Calculated properties

1. monoclinic TaTe2 in C2/m, monoclinic: r²SCAN+rVV10 mass density 9.04 g/cm^3, ΔE vs. competing phases -41 meV atom⁻¹, crystal binding energy relative to isolated atoms 4.88 eV atom⁻¹, DOS at E_F 0.34 per eV per atom [expt.: density = 9.4 g/cm³]